GGA-PBEsol gives Ti diffusion in fcc Cu (bulk) (remark: the same calculation in r2SCAN missed its lab check) an activation energy including any defect formation of 1.97 eV. r²SCAN gives W diffusion along the Σ3 (110) twist grain boundary in bcc Mo (remark: this method missed its lab check) an activation energy including any defect formation (along [1-12]) of 4.13 eV, an activation energy including any defect formation (along [1-1-1]) of 3.91 eV, an activation energy in the easiest direction minus the bulk's of -0.80 eV and an activation energy in the easiest direction minus the bulk's, plus the segregation energy of -0.79 eV. RPBE predicts that bulk diffusion of Cl in Rh (remark: the same calculation in r2SCAN missed its lab check) has an activation energy including any defect formation of 2.60 eV. RPBE predicts that S diffusing along the (11-21)[1-100] STGB of hcp Ru (remark: the same calculation in r2SCAN missed its lab check) has an activation energy including any defect formation (along [1-100]) of 2.70 eV, an activation energy including any defect formation (along [11-2-6]) of 2.85 eV, an activation energy in the easiest direction minus the bulk's of -0.06 eV and an activation energy in the easiest direction minus the bulk's, plus the segregation energy of -1.32 eV. GGA-PBEsol gives diffusion of ruthenium along the Σ3 (111)[1-10] symmetrical tilt grain boundary in face-centered cubic iridium (remark: the same calculation in r2SCAN missed its lab check) an activation energy including any defect formation (along [1-10]) of 4.11 eV and an activation energy including any defect formation (along [11-2]) of 4.11 eV.